Simulation summary

With r2SCAN+U, we obtain for In2NiLi3O6 (C2/m, monoclinic) a minimum Ni–O interatomic distance of 1.90 Å, a minimum Li–O interatomic distance of 2.07 Å and a minimum In–O interatomic distance of 2.15 Å. Calculations on Y6Ge2Te3Se (C2/m, monoclinic) with r2SCAN+rVV10 yield a tellurium 5s occupation number per atom of 1.6, a centroid of the occupied Te 5s PDOS (EF = 0) of -12.44 eV, a tellurium 5p occupation number per atom of 4.6, a centroid of the occupied Te 5p PDOS (EF = 0) of -4.08 eV, a selenium 4p occupation number per atom of 4.6 and a centroid of the occupied Se 4p PDOS (EF = 0) of -4.97 eV. Calculations on Pt2Co2GeSi (P4mm, tetragonal) with r2SCAN meta-GGA yield an average Bader volume of Co of 10.6 Å3, an average Bader volume of Pt of 18.2 Å3, an average Bader volume of Ge of 12.3 Å3 and an average Bader volume of Si of 9.0 Å3. Calculations on IrNiMg2 (Fm-3m, cubic) with r2SCAN meta-GGA yield an optical dielectric constant (real part, 633 nm) of -11 and an absorptive part ε2 of the complex permittivity for 633 nm light of 15. With r2SCAN meta-GGA, we obtain for Fe3NiIr4 (I4/mmm) a product of resistivity and electron mean free path along the least favourable axis of 15.6 ×10⁻¹⁶ Ω m². Calculations on Co8Mg (I4/mmm, tetragonal) with r2SCAN meta-GGA yield a magnetization of 1.59 T and a DOS spin polarization at EF of -62 %. With r2SCAN meta-GGA, we obtain for Hf6CuSb2 (P-62m) a rigidity modulus of 70.7 GPa, a Young's modulus of 179 GPa, a Poisson's ratio (μ) of 0.27, a calculated density of 12.3 g/cm^3, a modulus of hydrostatic compression of 128 GPa and an elastic anisotropy index Aᵁ of 0.34. With r2SCAN+U, we obtain for FeZnBiLaO6 (Pc, monoclinic) an electric field gradient Vzz at La of -11.2 ×10²¹ V/m², a quadrupole asymmetry parameter for lanthanum of 0.69, an absolute value of the nuclear quadrupole coupling constant of lanthanum of 55.7 MHz, a highest zero-field quadrupole resonance frequency of the La nuclei of 11.3 MHz, an electric field gradient Vzz at Bi of 13.3 ×10²¹ V/m² and a quadrupole asymmetry parameter for bismuth of 0.99.